## low-density amorphous InGaZnO4 (5.24 g/cm³), O atom (of a hydroxyl; neighbours Ga at 1.87 Å (which has 4 O), Zn at 2.01 Å (5 O); H at 0.968 Å; 0.97 Å from the defect) at interstitial H (charge -1; as a hydroxyl; nearest metals Ga at 2.4 Å, Zn at 2.5 Å, Ga at 2.6 Å, Zn at 2.6 Å and Zn at 3.0 Å)
r2SCAN ΔSCF results
remark: a learned potential made the glass; metals trap two of the electrons, and in HSE06 such forms are almost never as stable as charge +1; includes a lasting rearrangement of the glass; without the cell's charged background, about 0.2 eV higher per unit of positive charge
core-level O 1s binding-energy shift (relative to its element's mean in the defect-free film): 0.96 eV